First-principles data

At the r²SCAN + Kubo-Greenwood on PBEsol geometries level, the amorphous phase of Ru₃₆W₅₄C₁₀ (static configuration from a melt quench) (remark: this method missed its lab check on glasses; a learned potential made the glass) shows a residual resistivity of 136 μΩ·cm.